Calculated properties

The etch step (*Si)(*SiF)2SiF + MeOH(g) → (*Si)(*SiF)2Si(OCH3) + HF(g) (MeOH replacing F) on F/Si(110) at a coverage of one F on every top-layer Si atom (supercell cross-section 1.25 nm²) was studied in r²SCAN+rVV10 (remark: not checked against measurements), where its E_ads of the reactant (negative if bound) equals -0.57 eV, its E_rxn (non-interacting products minus non-interacting reactants) equals 0.12 eV, its ΔE (separated reactants → adsorbed products) equals 0.10 eV and its desorption energy E_des of the volatile product equals 0.02 eV.